AgBaAs (P$\bar{6}$m2) | r2SCAN+rVV10 | barium 5p occupation number per atom 6.0 | centroid of the occupied Ba 5p PDOS (E$_{VBM}$ = 0) -13.88 eV | silver 4d occupation number per atom 9.8 | centroid of the occupied Ag 4d PDOS (E$_{VBM}$ = 0) -5.21 eV | arsenic 4s occupation number per atom 1.8 | centroid of the occupied As 4s PDOS (E$_{VBM}$ = 0) -10.69 eV
Hf$_{3}$SiC (Cmcm) | r²SCAN | bulk modulus B 172 GPa
AgCuSrSi$_{2}$ (I$\bar{4}$m2) | r²SCAN | mean interband ε″ (800–2500 nm) 14
Au$_{2}$PdMg$_{3}$Y$_{3}$ (P$\bar{6}$2m) | r²SCAN | interband imaginary permittivity ε″ at 3 eV 7.3 | interband imaginary permittivity ε″ at 5 eV 6.9
Co$_{5}$U (R$\bar{3}$m) | r²SCAN | interband imaginary permittivity ε″ at 3 eV 20 | interband imaginary permittivity ε″ at 5 eV 8.6
CrCuCs$_{2}$S$_{4}$ (C2/c) | r2SCAN+rVV10 | VB1–VB2 splitting in the spin channel of the VBM 0.06 eV
NbRb$_{6}$I$_{12}$ (R$\bar{3}$) | r2SCAN+rVV10 | principal EFG component V$_{zz}$ at the Rb site 3.16 ×10²¹ V/m² | EFG asymmetry parameter η at the Rb site 0.88 | magnitude of e²qQ/h at the Rb site 10.2 MHz | position of the highest-frequency peak in the rubidium NQR spectrum 5.72 MHz | principal EFG component V$_{zz}$ at the Nb site -0.22 ×10²¹ V/m² | EFG asymmetry parameter η at the Nb site 0.00
Ti$_{4}$La$_{3}$BaO$_{12}$ (P1) | r2SCAN+U | single-crystal elastic constant C24 8.3 GPa | single-crystal elastic constant C25 -0.2 GPa | single-crystal elastic constant C26 -5.6 GPa | single-crystal elastic constant C34 1.5 GPa | single-crystal elastic constant C35 -12.4 GPa | single-crystal elastic constant C36 3.0 GPa